First-principles data

SmIrSb (Pnma), (001) surface, ending in Sm over IrSb by DFT (r2SCAN) => outward relaxation of surface Sm atoms relative to the slab center -0.24 angstrom